Calculated properties

Task: estimate the binary-encounter-Bethe (BEB) theory on Hartree-Fock orbitals with an ωB97M-V threshold result for gaseous SnCl2(NH3) (name: amminedichlorotin) (remark: not checked against measurements).
Answer: electron-impact total ionization cross section (TICS) at 70 eV 13.4 Å², electron-impact total ionization cross section (TICS) at 100 eV 12.7 Å², electron-impact total ionization cross section (TICS) at 200 eV 9.66 Å², electron-impact total ionization cross section (TICS) at 500 eV 5.48 Å² and electron-impact total ionization cross section (TICS) at 1000 eV 3.27 Å²

Q: What does CCSD(T)//ωB97X-D3(BJ) give for the gas-phase dissociative electron attachment e⁻ + HfF(NH3) → Hf(NH3) + F⁻ (remark: not checked against measurements)?
A: The thermochemical onset at 0 K is 3.88 eV.

Task: estimate the harmonic transition-state theory on r2SCAN+rVV10//rev-vdW-DF2 result for the reaction SiH3OC(CH3)(CHC(CH3)(O))* → SiH2OC(CH3)(CHC(CH3)(O))* + H* on Mo(110) (remark: the same calculation in rev-vdW-DF2 missed its lab check on barriers; a lower, chelated state may have been missed; it probably has a faster way to split).
Answer: log10 of the rate constant of the forward reaction in s⁻¹ at 200 °C 13.0, log10 of the rate constant of the forward reaction in s⁻¹ at 300 °C 13.1 and log10 of the rate constant of the forward reaction in s⁻¹ at 400 °C 13.1

Q: What does scalar-relativistic r2SCAN give for the O–Cs pair (neutral atoms, isolated) (lowest electronic state identified)?
A: The excitation energy from the lowest to the next electron configuration found at 0.3 Å is 0.91 eV, the excitation energy from the lowest to the next electron configuration found at 0.4 Å is 0.12 eV, the excitation energy from the lowest to the next electron configuration found at 0.45 Å is 0.20 eV and the excitation energy from the lowest to the next electron configuration found at 0.5 Å is 0.55 eV.

Task: estimate the LAK on r2SCAN geometries result for an O atom (bonded to 3 In and 1 Ga; 3.76 Å from the defect) at an O vacancy (charge +2; the missing O was bonded to 3 In; nearest metals In at 2.2 Å, In at 2.3 Å, In at 2.3 Å, In at 3.6 Å and In at 3.6 Å) in amorphous oxide of In and Ga in the atomic ratio 3:1 (remark: such values missed their lab check; a learned potential made the glass).
Answer: electric quadrupole coupling constant C_Q of the O-17 nucleus 2.17 MHz

Q: What does r2SCAN+rVV10 give for the band of the antisymmetric C-H stretch of CH3 bonded to C (2 modes per cell) at the reacting site after the step O-H* + Si(nPr)Cl3 → O-Si(nPr)Cl2* + HCl on α-cristobalite SiO2(101) with 4.9 single silanols per nm² (1.6 nm² cell) (remark: such values missed their lab check in r2SCAN+rVV10; the product may have lower forms)?
A: The lower end of the band's harmonic frequency range is 3085 cm^-1, the harmonic vibrational frequency of the band's highest mode is 3100 cm^-1, the harmonic wavenumber ν̃ probed by a surface-normal electric field is 3085 cm^-1 and the harmonic IR band position for light polarized parallel to the surface is 3093 cm^-1.

Q: What does RPBE//rev-vdW-DF2 give for cleavage of chlorine from surface-bound SiClOH, with SiOH and Cl both staying adsorbed, on Mo₃Si(110) terminated by silicon?
A: The barrier height from the adsorbed reactant to the transition state is 0.43 eV.

Q: What does ωB97M-V//ωB97X-D3(BJ) give for the gas-phase reaction PdOF⁻ → PdO + F⁻ (remark: not checked against measurements)?
A: The E_diss at 0 K is 3.25 eV.